HSE06 ΔSCF on r2SCAN+rVV10 geometries predicts that a surface Hf atom (bonded to 3 O and 4 F, and to S of the adsorbate; 2.1 Å below the adsorbate-free surface's top heavy atom) beside intact adsorbed MeSH on fluorinated m-HfO2(-111) at a coverage of 18.3 F atoms nm⁻² (surface concentration Γ = 0.76 nm⁻²) (remark: its lab check passed, but had no case like this; the surface is metastable, as it has a lower form; a bond of the surface opens; less sure for a transition metal in a compound) has a Hf 4f7/2 BE shift from the substrate signal of 0.91 eV.
rev-vdW-DF2 gives Br in place of one Si atom in the top plane of the Co/Si-terminated CoSi2(110) surface (Br relaxes off the site) (remark: this method missed its lab check on pure metals) an E_f(Br_Si) vs. HBr(g) − 0.5 H2(g) and solid Si of -0.11 eV and an energy of segregation from the corresponding site 3.8 Å deep to this site (negative if favorable) of -3.23 eV.
r2SCAN on HSE06 geometries predicts that the Zr_Si-P_Si associate in α-quartz silicon dioxide (charge 0, spin 1/2, about C1 symmetry, nucleus: Si with 4 O at 1.60 to 1.63 Å, 3.0 Å from the atom with the most spin) (remark: this charge is never the stable one; the isotropic part lacks core polarization) has a ²⁹Si isotropic hf coupling (A_xx + A_yy + A_zz)/3 of -7.84 MHz and a ²⁹Si anisotropic HFCC A_aniso (A∥ = A_iso + 2A_aniso) of -0.64 MHz.
binary-encounter-Bethe (BEB) theory on Hartree-Fock orbitals with an ωB97M-V threshold predicts that gaseous As(OEt) (name: ethoxoarsenic) (remark: this method missed its lab check) has a maximum total ionisation cross section by electron impact of 10.5 Å².
r2SCAN+rVV10//rev-vdW-DF2 predicts that HCOOH* decomposition to HCOO* and H* on the (0001) face of ruthenium carrying 2.5 acetylacetonate groups per square nanometer (1.59 nm² cell, acac: acetylacetonate) (remark: the same calculation in rev-vdW-DF2 missed its lab check on clean surfaces' barriers; the clean surface's cell may differ in width) has a transition-state energy relative to that on the clean surface, both referenced to the gas phase of 0.29 eV.
DFT (PBEsol) gives polar orthorhombic Hf0.25Zr0.75O2 (space group 29) with cation-site Al at 6.25% and compensating O vacancies on 1.56% of the O sublattice (zero external stress, single Zr23Hf7Al2O63 SQS cell, concerted ferroelectric switching by O migration across the cation layers via Pbcm) (remark: the same calculation in r2SCAN+rVV10 missed its lab check; real films switch at far lower fields) an intrinsic E_c from the steepest slope of the path (forward) of 16.9 MV/cm and an intrinsic coercive field from the maximum slope of the switching path, backward of 14.0 MV/cm.
HSE06 on r2SCAN geometries gives In on Ga's site at the threading edge (a-type) dislocation in GaN [P63mc] (Burgers vector 1/3⟨11-20⟩, line along [0001], glide plane (1-100), core structure: 8 ring, one defect per 10.4 Å of line) (remark: the same calculation in r2SCAN missed its lab check in Si; the clean core has a lower form, which was corrected for) a dislocation binding energy for a Fermi level 0.65 eV above the valence band maximum, positive if attractive of 1.33 eV and a dislocation binding energy for a Fermi level 2.84 eV above the valence band maximum, positive if attractive of 1.33 eV.
PBEsol on r2SCAN geometries predicts that Sn_Pt in platinum dialuminide [Fm-3m, no. 225] (remark: not checked against measurements) has a solution energy of Sn relative to bulk Sn and bulk Pt of 2.69 eV.